Computed values

compound  case  functional  remark  result
HfO2 (polar orthorhombic, No. 29) doped with Al on 3.12% of cation sites and H on 1.56% of anion sites  stress-free, one quasi-random Hf31AlO63H cell, single domain, axis 1 the long one and 3 along the polarization as counted from fluorite  r²SCAN  not checked against measurements  piezoelectric tensor component d33 -1.9 pm/V; piezoelectric tensor component d31 -4.2 pm/V; piezoelectric tensor component d32 -1.7 pm/V; piezoelectric tensor component d15 -4.2 pm/V; piezoelectric tensor component d24 6.4 pm/V; d33,f (clamped film, along c) -3.60 pm/V
wurtzite GaN co-doped with Mg (12.5% of cation sites) and W (4.17% of cation sites)  stress-free, one quasi-random Ga40Mg6W2N48 cell, single domain  LDA  the same calculation in r2SCAN+rVV10 missed its lab check  piezoelectric tensor component d33 4.4 pm/V; piezoelectric tensor component d31 -2.0 pm/V; piezoelectric tensor component d15 -3.4 pm/V; d33,f (clamped film, along c) 3.15 pm/V
non-centrosymmetric orthorhombic Pca21 HfO2 co-substituted with N on 1.56% of the anion positions and H on 1.56% of the anion positions  stress-free, Hf32O62NH cell, single domain, axis 1 the long one and 3 along the polarization as counted from fluorite  LDA  not checked against measurements  piezoelectric tensor component d33 -2.1 pm/V; piezoelectric tensor component d31 -1.4 pm/V; piezoelectric tensor component d32 -1.9 pm/V; piezoelectric tensor component d15 -1.5 pm/V; piezoelectric tensor component d24 7.1 pm/V; d33,f (clamped film, along c) -3.18 pm/V
Pca2₁ Hf0.5Zr0.5O2 with Ba on 3.12% and W on 3.12% of the cation sites  stress-free, one quasi-random Hf15Zr15BaWO64 cell, single domain, axis 1 the long one and 3 along the polarization as counted from fluorite  LDA  not checked against measurements  piezoelectric tensor component d33 -3.8 pm/V; piezoelectric tensor component d31 -3.1 pm/V; piezoelectric tensor component d32 -1.5 pm/V; piezoelectric tensor component d15 -2.4 pm/V; piezoelectric tensor component d24 9.4 pm/V; d33,f (clamped film, along c) -5.47 pm/V
wurtzite-type ZnS with cadmium substituted on 41.7% of the cation sites  stress-free, one quasi-random Zn28Cd20S48 cell, single domain  r2SCAN+rVV10  not checked against measurements  piezoelectric tensor component d33 5.1 pm/V; piezoelectric tensor component d31 -2.9 pm/V; piezoelectric tensor component d15 -8.5 pm/V; d33,f (clamped film, along c) 2.84 pm/V
wurtzite GaN co-doped with Li (4.17% of cation sites) and Ta (4.17% of cation sites)  stress-free, one quasi-random Ga44Li2Ta2N48 cell, single domain  HSE06  the same calculation in r2SCAN+rVV10 missed its lab check  piezoelectric tensor component d33 3.2 pm/V; piezoelectric tensor component d31 -1.5 pm/V; piezoelectric tensor component d15 -2.8 pm/V; d33,f (clamped film, along c) 2.36 pm/V
Hf0.5Zr0.5O2 (polar orthorhombic, No. 29) doped with Ga on 3.12% of cation sites and F on 1.56% of anion sites  stress-free, one quasi-random Zr16Hf15GaO63F cell, single domain, axis 1 the long one and 3 along the polarization as counted from fluorite  GGA-PBEsol  not checked against measurements  piezoelectric tensor component d33 -2.2 pm/V; piezoelectric tensor component d31 -3.4 pm/V; piezoelectric tensor component d32 -2.3 pm/V; piezoelectric tensor component d15 -4.1 pm/V; piezoelectric tensor component d24 9.0 pm/V; d33,f (clamped film, along c) -3.97 pm/V
ZnO:S (wurtzite, 8.33% of anion sites substituted)  stress-free, Zn48O44S4 cell, single domain  r²SCAN  the same calculation in r2SCAN+rVV10 missed its lab check  piezoelectric tensor component d33 10.8 pm/V; piezoelectric tensor component d31 -5.5 pm/V; piezoelectric tensor component d15 -12.5 pm/V; d33,f (clamped film, along c) 5.51 pm/V
Hf0.5Zr0.5O2 (polar orthorhombic, No. 29) doped with La on 12.5% of cation sites and F on 6.25% of anion sites  stress-free, one quasi-random Hf14Zr14La4O60F4 cell, single domain, axis 1 the long one and 3 along the polarization as counted from fluorite  r2SCAN+rVV10  not checked against measurements  piezoelectric tensor component d33 -2.3 pm/V; piezoelectric tensor component d31 -3.7 pm/V; piezoelectric tensor component d32 -1.1 pm/V; piezoelectric tensor component d15 -2.6 pm/V; piezoelectric tensor component d24 7.9 pm/V; d33,f (clamped film, along c) -3.82 pm/V
(Mg, Hf)-codoped wurtzite AlN (25% and 25% of cation sites, respectively) with the dopants ordered into continuous columns parallel to c  stress-free, Al24Mg12Hf12N48 cell, single domain  LDA  the same calculation in r2SCAN+rVV10 missed its lab check  piezoelectric tensor component d33 34.8 pm/V; piezoelectric tensor component d31 -12.2 pm/V; piezoelectric tensor component d15 -2.0 pm/V; d33,f (clamped film, along c) 17.75 pm/V
wurtzite GaN with Be on 4.17% of the cation sites and Hf on 4.17% of the cation sites  stress-free, one quasi-random Ga44Be2Hf2N48 cell, single domain  LDA  the same calculation in r2SCAN+rVV10 missed its lab check  piezoelectric tensor component d33 3.1 pm/V; piezoelectric tensor component d31 -1.6 pm/V; piezoelectric tensor component d15 -3.3 pm/V; d33,f (clamped film, along c) 2.26 pm/V
wurtzite-type ZnS with cadmium substituted on 8.33% of the cation sites  stress-free, one quasi-random Zn44Cd4S48 cell, single domain  GGA-PBEsol  not checked against measurements  piezoelectric tensor component d33 2.4 pm/V; piezoelectric tensor component d31 -1.5 pm/V; piezoelectric tensor component d15 -4.0 pm/V; d33,f (clamped film, along c) 1.38 pm/V
wurtzite ZnO with zirconium substituted on 4.17% of cation sites and a compensating cation-vacancy concentration of 4.17% of cation sites  stress-free, one quasi-random Zn44Zr2O48 cell, single domain  r²SCAN  the same calculation in r2SCAN+rVV10 missed its lab check  piezoelectric tensor component d33 14.8 pm/V; piezoelectric tensor component d31 -6.9 pm/V; piezoelectric tensor component d15 -13.1 pm/V; d33,f (clamped film, along c) 6.49 pm/V
Hf0.5Zr0.5O2 in the polar orthorhombic Pca2_1 structure with Gd replacing 12.5% and Si replacing 6.25% of the cations, charge-balanced by vacancies on 3.12% of the O sites  stress-free, one quasi-random Hf13Zr13Gd4Si2O62 cell, single domain, axis 1 the long one and 3 along the polarization as counted from fluorite  r²SCAN  not checked against measurements; a more distorted form of the stress-free polar phase is lower  piezoelectric tensor component d33 -2.8 pm/V; piezoelectric tensor component d31 -5.2 pm/V; piezoelectric tensor component d32 -1.2 pm/V; piezoelectric tensor component d15 -0.9 pm/V; piezoelectric tensor component d24 7.9 pm/V; d33,f (clamped film, along c) -4.49 pm/V
Eu-doped polar orthorhombic ZrO2 (Pca2₁) with Eu on 12.5% of cation sites and charge-compensating vacancies on 3.12% of O sites  stress-free, one quasi-random Zr28Eu4O62 cell, single domain, axis 1 the long one and 3 along the polarization as counted from fluorite  r2SCAN+rVV10  not checked against measurements; a more distorted form of the stress-free polar phase is lower; functionals disagree widely  piezoelectric tensor component d33 -2.5 pm/V; d33,f (clamped film, along c) -2.91 pm/V
GaN:P (wurtzite, 2.08% of anion sites substituted)  stress-free, Ga48PN47 cell, single domain  HSE06  the same calculation in r2SCAN+rVV10 missed its lab check  piezoelectric tensor component d33 2.5 pm/V; piezoelectric tensor component d31 -1.3 pm/V; piezoelectric tensor component d15 -2.9 pm/V; d33,f (clamped film, along c) 1.86 pm/V